{"compound": "PdTa₄", "space_group": "Fmmm", "method": "rev-vdW-DF2", "electronic density of states near the Fermi level (within about 0.2 eV) [states/eV per atom]": 1.033}
{"compound": "MoW₄Nb₅(110) surface", "space_group": "P4/mmm", "system": "4.5 Å thick layer", "method": "vdW-DF2", "remark": "doubtful", "electronic density of states near the Fermi level (within about 0.2 eV) [states/eV per atom]": 1.519}
{"compound": "AlNiP", "space_group": "F4̄3m", "method": "DFT-PBEsol", "electronic density of states near the Fermi level (within about 0.2 eV) [states/eV per atom]": 0.184, "average electron speed at the Fermi level [10⁵ m/s]": 4.935, "GH [GPa]": 48.29, "Young's modulus E in the Hill approximation [GPa]": 130.6, "elastic constant C11 [GPa]": 181.7, "elastic constant C12 [GPa]": 130.2}
{"compound": "TiZrMg₂", "space_group": "P4mm", "method": "DFT-PBEsol", "electronic density of states near the Fermi level (within about 0.2 eV) [states/eV per atom]": 0.661, "average electron speed at the Fermi level [10⁵ m/s]": 3.244}
{"compound": "VSiTe", "space_group": "P4/nmm", "system": "ultrathin sheet, 1-layer", "method": "r²SCAN+D3(BJ)", "electronic density of states near the Fermi level (within about 0.2 eV) [states/eV per atom]": 0.560}
{"compound": "Sn₂Ni₃Sb₂", "space_group": "Cm", "method": "r²SCAN+rVV10", "electronic density of states near the Fermi level (within about 0.2 eV) [states/eV per atom]": 0.397}
{"compound": "Rb2NbCl6", "space_group": "Fm-3m", "system": "(111) surface, 11.5 Å film", "method": "WC", "electronic density of states near the Fermi level (within about 0.2 eV) [states/eV per atom]": 1.226}
{"compound": "CaZr4Zn5", "space_group": "P4/mmm", "system": "(110) surface, 7.1 Å film", "method": "DFT-PBEsol", "electronic density of states near the Fermi level (within about 0.2 eV) [states/eV per atom]": 1.004}
{"compound": "NiSc₃C₄(100) surface", "space_group": "Immm", "system": "3.4 Å thick layer", "method": "r²SCAN+rVV10", "electronic density of states near the Fermi level (within about 0.2 eV) [states/eV per atom]": 0.501}
{"compound": "HfSnS2Te2", "space_group": "P2/m", "method": "LDA+SOC", "electronic density of states near the Fermi level (within about 0.2 eV) [states/eV per atom]": 0.232}
{"compound": "Pt3Au", "space_group": "Pmmm", "method": "r²SCAN+SOC", "electronic density of states near the Fermi level (within about 0.2 eV) [states/eV per atom]": 1.168, "average electron speed at the Fermi level [10⁵ m/s]": 3.109}
{"compound": "In₃Pd₄Mg₂(112̄0) surface", "space_group": "P3̄m1", "system": "6.8 Å thick layer", "method": "DFT-HSE06", "electronic density of states near the Fermi level (within about 0.2 eV) [states/eV per atom]": 0.319}
{"compound": "Rh3Zn2Al", "space_group": "Cmmm", "system": "(010) surface, 12.6 Å film", "method": "DFT-HSE06", "electronic density of states near the Fermi level (within about 0.2 eV) [states/eV per atom]": 0.295}
{"compound": "NbW3Mo2", "space_group": "Imma", "system": "(110) surface, 4.0 Å film", "method": "rev-vdW-DF2", "electronic density of states near the Fermi level (within about 0.2 eV) [states/eV per atom]": 0.928}
{"compound": "Sn₄Ir₃", "space_group": "R3̄m", "method": "HISS", "electronic density of states near the Fermi level (within about 0.2 eV) [states/eV per atom]": 0.265}
{"compound": "Pd₂Ca₂Sr", "space_group": "P4/mbm", "method": "TM", "remark": "doubtful", "electronic density of states near the Fermi level (within about 0.2 eV) [states/eV per atom]": 0.338}
{"compound": "PtSbTe(001) surface", "space_group": "P2₁3", "system": "13.1 Å thick layer", "method": "DFT-HSE06", "electronic density of states near the Fermi level (within about 0.2 eV) [states/eV per atom]": 0.216}
{"compound": "GaCu₂CaGe", "space_group": "Imm2", "method": "DFT-HSE06", "electronic density of states near the Fermi level (within about 0.2 eV) [states/eV per atom]": 0.310}
{"compound": "Bi(101̄1) surface", "space_group": "P6₃/mmc", "system": "7.7 Å thick layer", "method": "DFT-HSE06", "remark": "doubtful", "electronic density of states near the Fermi level (within about 0.2 eV) [states/eV per atom]": 0.467}
{"compound": "In₃Se", "space_group": "R3̄m", "method": "DFT-PBEsol", "electronic density of states near the Fermi level (within about 0.2 eV) [states/eV per atom]": 0.381, "average electron speed at the Fermi level [10⁵ m/s]": 9.279}
{"compound": "ZrVTe4", "space_group": "P2/m", "method": "DFT (LDA)", "remark": "doubtful", "electronic density of states near the Fermi level (within about 0.2 eV) [states/eV per atom]": 0.663}
{"compound": "Zr₂SSeTe₂", "space_group": "Pm", "system": "ultrathin sheet, thickness of 3 layers", "method": "r²SCAN+rVV10+SOC", "electronic density of states near the Fermi level (within about 0.2 eV) [states/eV per atom]": 0.143}
{"compound": "Al₆Sc₂Y(101̄0) surface", "space_group": "P6/mmm", "system": "13.4 Å thick layer", "method": "r²SCAN+SOC", "electronic density of states near the Fermi level (within about 0.2 eV) [states/eV per atom]": 0.506}
{"compound": "In₂Te", "system": "(100) thin film, thickness ~9 Å, Tl replacing the outermost In atoms", "method": "DFT-PBEsol", "electronic density of states near the Fermi level (within about 0.2 eV) [states/eV per atom]": 0.419}
{"compound": "Al₂PdPtLa(100) surface", "space_group": "P4/nmm", "system": "4.4 Å thick layer", "method": "optB88-vdW", "remark": "doubtful", "electronic density of states near the Fermi level (within about 0.2 eV) [states/eV per atom]": 0.521}
{"compound": "CoNbGe(010) surface", "space_group": "Pnma", "system": "7.4 Å thick layer", "method": "DFT-HSE06", "electronic density of states near the Fermi level (within about 0.2 eV) [states/eV per atom]": 0.547}
{"compound": "Cu₃NiPt₂", "space_group": "C2/m", "method": "DFT-PBEsol", "electronic density of states near the Fermi level (within about 0.2 eV) [states/eV per atom]": 0.601}
{"compound": "Si₂Te₃", "space_group": "P3̄1m", "system": "ultrathin sheet, thickness of 3 layers", "method": "DFT-HSE06", "electronic density of states near the Fermi level (within about 0.2 eV) [states/eV per atom]": 0.297}
{"compound": "YPtAg2", "space_group": "I4/mmm", "method": "WC", "electronic density of states near the Fermi level (within about 0.2 eV) [states/eV per atom]": 0.314, "average electron speed at the Fermi level [10⁵ m/s]": 6.222}
{"compound": "SnZnY₂(010) surface", "space_group": "P2₁/m", "system": "8.4 Å thick layer", "method": "DFT-PBEsol", "electronic density of states near the Fermi level (within about 0.2 eV) [states/eV per atom]": 0.995}
{"compound": "YGeBi(001) surface", "space_group": "Cmcm", "system": "12.4 Å thick layer", "method": "vdW-DF3-opt2", "electronic density of states near the Fermi level (within about 0.2 eV) [states/eV per atom]": 0.517}
{"compound": "MgAu7Al2", "space_group": "I4/mmm", "system": "(110) surface, 6.4 Å film", "method": "DFT-HSE06", "remark": "doubtful", "electronic density of states near the Fermi level (within about 0.2 eV) [states/eV per atom]": 0.245}